First-principles data

When CaIn2PbBr6 (space group R3, #146) is calculated with DFT (PBEsol) (remark: doubtful), the me* is 1.31 m_0. We ran SevenNet-0 (machine-learned potential) on BaSr3Sn2O8 (space group Amm2, #38) and found that its Γ-point frequency of the computational cell's topmost phonon branch is 724.0 cm^-1. When the VW(001) surface (space group Imma, #74) (17.4 Å slab) is calculated with PET-OMAD-S (machine-learned potential), the surface energy σ is 3.14 J/m². When a neutral Ta-site vacancy (next to 6 P) in TaNb2AsP2 (space group Imm2, #44) (calculated in a cell of 48 atoms) is calculated with r2SCAN meta-GGA, the average displacement of first-nearest-neighbor atoms away from the defect site is -0.013 angstrom and the maximum host-atom displacement is 0.071 angstrom. We ran r2SCAN+D3(BJ) on a sheet of NbNiTe5 (space group Cmcm) (1 layer) and found that its DOS near EF (about ±0.2 eV) is 0.276 states/eV per atom. We ran DFT-LDA on a two-dimensional structure of PtPd2Te3Se3 (space group R3, #146) (4-layer stack) and found that its DOS near EF (about ±0.2 eV) is 0.402 states/eV per atom. We ran DFT (PBEsol) on Co3LiGa2 (space group P4/mmm, #123) and found that its C13 is 109.4 GPa, its C33 is 212.4 GPa, its C44 is 104.5 GPa, its max. atomic spin moment ms is 0.191 μB and its polycrystalline Poisson's ratio ν (Hill average) is 0.278. We ran DFT-LDA on Y2CoZn (space group Fm-3m, #225) and found that its DOS near EF (about ±0.4 eV) is 0.772 states/eV per atom.